Rb2GeTeO6 (R3) | AFQMC on cohesion (against r²SCAN) | auxiliary-field quantum Monte Carlo correction to the cohesive energy: 0.00 eV atom⁻¹